* p(2×1)-O/Mo(110) (0.5 ML, threefold hollow), intact adsorbed NO, adsorption density 0.89 nm⁻²: r2SCAN on r2SCAN+rVV10 geometries (remark: a bond of the surface opens) surface work function in the presence of the adsorbate 5.44 eV
* (0001) face of ruthenium with 25% of its hcp hollows filled by oxygen in a 2×2 superstructure, intact adsorbed MeCHO, adsorption density 0.99 nm⁻²: r2SCAN on r2SCAN+rVV10 geometries surface work function in the presence of the adsorbate 3.99 eV
* uncovered (111) face of rhodium, reacted InCl3 (split into ClIn (on Rh) and 2 × Cl (on Rh)), adsorption density 1.01 nm⁻²: r2SCAN on r2SCAN+rVV10 geometries (remark: other products may be lower) surface work function in the presence of the adsorbate 5.57 eV
* (2×2)-O_fcc/Ir(111) at θ_O = 0.25, intact adsorbed BuSH, adsorption density 0.98 nm⁻²: r2SCAN on r2SCAN+rVV10 geometries surface work function in the presence of the adsorbate 4.63 eV
* clean (110) surface of RuAl, intact adsorbed NMe3, adsorption density 1.00 nm⁻²: r2SCAN on r2SCAN+rVV10 geometries surface work function in the presence of the adsorbate 3.76 eV